With PBEsol, we obtain for Be migration by the interstitial mechanism in cubic Sc2O3 (Ia-3) (path: the lowest for long-range travel, charge +2) (remark: not checked against measurements) a lowest eigenvalue of the saddle-point elastic dipole tensor relative to the orientation-averaged ground state (positive for lattice expansion) of -12.1 eV, a middle eigenvalue of ΔP = P_saddle − ⟨P_ground state⟩, with ⟨ ⟩ the average over orientations (positive for lattice expansion) of -4.0 eV and a largest principal value of the saddle-point elastic dipole tensor relative to the orientationally averaged ground-state dipole tensor (positive for lattice expansion) of -2.1 eV.